formula; symmetry; functional; theoretical Eg,dir^TASK − Eg,fund^TASK [eV]
orthorhombic Lu2SrO4; Cmcm; TASK; 0.11
CaLaMgTaO6; Pc; TASK; 0.02
stannite CdAg2GeSe4; -; TASK; 0.00
monoclinic Sc5YN6; C2/m; TASK; 0.80
In(TeO3)F; P21/m; TASK; 0.06
monoclinic CdAg2SiSeS3; Cm; TASK; 0.15
orthorhombic RhLi3H4; Cmcm; TASK; 0.10
CuAl3As2Se2; P-4m2; TASK; 0.00
CdZn2Se3; Cc; TASK; 0.00
cubic WZnSrBaO6; F-43m; TASK; 0.27
monoclinic Al3ScN4; Cm; TASK; 0.10
orthorhombic CuAsSe; Pbcn; TASK; 0.00